First-principles data

| compound | space group | system | method | remark | result |
|---|---|---|---|---|---|
| 1T-vanadium diselenide | - | S substitutional on Se, sublattice concentration 1/18 | PBEsol+DMFT | doubtful: the cells may differ in a second way, such as a distortion that only some of them made, so their differences needn't come from the stated change | largest paramagnetic-state d-shell local moment at long times 0.733 Bohr magnetons; maximum equal-time d-shell moment 1.965 Bohr magnetons |
| BaFeRhAs2 | I-4m2 | (100) surface, 6.0 Å film | PBEsol+DMFT | - | largest paramagnetic-state d-shell local moment at long times 2.211 Bohr magnetons; maximum equal-time d-shell moment 2.493 Bohr magnetons |
| RhPt | P4/nmm, tetragonal | - | PBEsol+DMFT | - | largest paramagnetic-state d-shell local moment at long times 0.177 Bohr magnetons; maximum equal-time d-shell moment 1.305 Bohr magnetons; quasi-particle mass in units of the bare band mass 1.161 |
| TaTi3Mn8Al4 | Pm-3m, cubic | - | PBEsol+DMFT | - | largest paramagnetic-state d-shell local moment at long times 1.269 Bohr magnetons; maximum equal-time d-shell moment 2.275 Bohr magnetons; quasi-particle mass in units of the bare band mass 2.581 |
| GdMnO3 | Pnma | - | PBEsol+DMFT | not the ground state | largest paramagnetic-state d-shell local moment at long times 3.826 Bohr magnetons; maximum equal-time d-shell moment 3.960 Bohr magnetons |
| pentavanadium octasulfide | C2/m, monoclinic | - | PBEsol+DMFT | - | largest paramagnetic-state d-shell local moment at long times 2.090 Bohr magnetons; maximum equal-time d-shell moment 2.479 Bohr magnetons |
| Hf2NbSnS8 | P2/m, monoclinic | - | PBEsol+DMFT | - | largest paramagnetic-state d-shell local moment at long times 0.251 Bohr magnetons; maximum equal-time d-shell moment 1.672 Bohr magnetons; quasi-particle mass in units of the bare band mass 1.118 |
| Pt6Ni5P | Immm, orthorhombic | Pd substitutional on Ni (site 3 of 3), x_Pd = 10% | PBEsol+DMFT | - | largest paramagnetic-state d-shell local moment at long times 0.531 Bohr magnetons; maximum equal-time d-shell moment 1.064 Bohr magnetons |